* In3BP3As [Cm]: HSE06 calculated band gap 0.71 eV
* Zr3Li3Cu2 [P-62m]: PBEsol density 4.845 g/cm³, mean distance to the nearest neighbour 2.733 Å, lattice constant a 7.593 Å, lattice constant c 2.894 Å, mean distance from the Li site to its 10 nearest neighbours 3.007 Å
* NbWAl [Fmm2]: HSE06 energy of formation -0.15 eV/atom
* copper aluminum ditelluride [No. 6], at 0.5 GPa: DD-PBE0 calculated band gap 1.40 eV; vs measured: CuAlTe2 (I-42d) at ambient pressure: band gap 2.06 eV
* ZrGe [F-43m]: PBEsol energy of formation 0.29 eV/atom
* C2 Cu1 In1 Ti4 [No. 187]: r2SCAN density of states within about 0.2 eV of the Fermi level 0.735 states/eV per atom
* Ir2 La1 Zr2 [No. 139]: HSE06 density of states within about 0.2 eV of the Fermi level 0.627 states/eV per atom
* Al1 Nb1 [No. 62]: PBEsol calculated band gap 0.00 eV